Computed values

compound, symmetry, functional, mass that the first step gives off as Br [%]
PdS2Br6, "P-1, No. 2", r2SCAN+rVV10, 12.3
Hf2TeBr6, "C2/m, No. 12", r2SCAN+rVV10, 4.1
BiCa4Br5, "C2/m, No. 12", r2SCAN+rVV10, 52.0